ordered W0.5Mo0.5I2 (space group #36), (100)-oriented surface; r²SCAN; surface energy per unit area 0.05 J m⁻²
Pb8Ti8O23 (space group #6), (001)-oriented surface; r²SCAN+U (remark: may be polar); surface energy per unit area 0.90 J m⁻²